Simulation summary

We ran transition-state theory on HSE06-D3(BJ)//r2SCAN+rVV10 on the reaction O-H* + MoCl5 → O-MoCl4* + HCl (with that O pulled off the surface) on OH-covered m-HfO$_{2}$($\bar{1}$11) (terminal hydroxyls: 2.3 nm⁻², bridging hydroxyls: 2.3 nm⁻²) (1.31 nm² surface unit cell, gas-phase pressure of 10 Pa) (remark: r2SCAN+rVV10 missed its lab check on sticking probabilities; a lower path may exist; includes a rearrangement of the surface; other bonds change too; with estimated vibrations) and found that its log10(r$_{net}$ / s⁻¹) per site at 150 °C, competing reactions neglected is -2.9, its log10(r$_{net}$ / s⁻¹) per site at 250 °C, competing reactions neglected is 0.1, its log10(r$_{net}$ / s⁻¹) per site at 350 °C, competing reactions neglected is 2.2 and its log10(r$_{net}$ / s⁻¹) per site at 450 °C, competing reactions neglected is 3.5.

When the reaction 2 C2H5S* → C4H10S* + S* at a full inhibitor layer of ethanethiol (bound by EtSH → C2H5S* + ½ H2; 5.0 per nm²) on TiN(100) (clean surface) (slab cell with a surface area of 1.78 nm²) is calculated with RPBE//r2SCAN+rVV10 (remark: r2SCAN+rVV10 missed its lab check on layers' densities and losses), the activation energy (E$_{act}$) is 1.81 eV.